r²SCAN run on orthorhombic Cs2TeSe2 (Immm, #71) finished: calculated density = 4.86 g/cc, decomposition energy (negative if stable) = 34 meV per atom, atomisation energy per atom = 2.73 eV/atom
GGA-PBEsol run on cubic Mg2LuLa (Fm-3m, #225) finished: electron-phonon-coupling-weighted log-average phonon energy = 10.8 meV, clean-limit London penetration depth = 70 nm, coherence length ξ of the defect-free superconductor = 1566 nm, λ⟨ω²⟩ = 91 meV²
r²SCAN run on tetragonal SiO2 (I-42d, #122) finished: G = 32 GPa, Young's modulus = 67.9 GPa [lab value: SiO2 (amorphous): shear modulus 30 GPa (288 K, fibre), Young's modulus 69 GPa (298 K)]
r²SCAN run on monoclinic PbAg2O2 (C2/c, #15) finished: heat of formation = -0.6 eV/atom
r²SCAN+D4 run on ZrNI (C2/c) finished: calculated Eg = 2.0 eV
DD-r²SCANH with spin-orbit coupling run on rhombohedral ScBiO3 (R3c, #161) finished: calculated Eg = 4.4 eV
r²SCAN+rVV10, from the optical spectrum run on orthorhombic OsO2F (Imma, #74) finished: plasma frequency ωp of the free electrons = 5.44 eV
r²SCAN+rVV10 run on trigonal CeLi2F6 (P-31m, #162) finished: net spin moment = 0.0 μB/atom
r²SCAN run on cubic Na3TeF (Pm-3m, #221) finished: calculated density = 3.52 g/cc, decomposition energy (negative if stable) = -1 meV per atom, atomisation energy per atom = 3.13 eV/atom
HSE run on rhombohedral CaCl2 (R-3m, #166) finished: calculated minimum vertical gap between the valence and conduction bands = 6.89 eV [lab value: CaCl2 (Pnnm): band gap 10.5 eV (single crystal, XPS and quantum yield)]
r²SCAN+rVV10 run on monoclinic SnTl2S3 (C2/m, #12) finished: calculated density = 6.36 g/cc, atomisation energy per atom = 3.40 eV/atom [lab value: density 6.3 g/cm³ (monoclinic, calculated from lattice parameters, X-ray density)]
r²SCAN, of the electrons alone, at long wavelengths run on Li3IBr2 (Cmc21) finished: index of refraction (n) = 1.676, linear birefringence = 0.013
r²SCAN run on zinc blende SrO finished: electron effective mass m* = 0.41 m0 [lab value: SrO (Fm-3m): electron mass 0.77 m_e (polaron, Hall mobility)]
r²SCAN run on rhombohedral Hg3AgSbO6 (R-3c, #167) finished: heat of formation = -0.7 eV/atom
HSE run on tetragonal PbI2 (I41/amd, #141) finished: calculated minimum vertical gap between the valence and conduction bands = 2.42 eV [lab value: PbI2 (P-3m1): band gap 2.4 eV]
DFT-LDA run on tetragonal SrLi2SiS4 (I-42m, #121) finished: TDDFT absorption depth at 30.4 nm = 87.2 nm, TDDFT absorption depth at 58.4 nm = 16.9 nm, TD-DFT reflectivity R at λ = 30.4 nm = 0.32 %, TD-DFT reflectivity R at λ = 58.4 nm = 5.2 %, ratio of the absorption depth at 30.4 nm to that at 58.4 nm = 5.2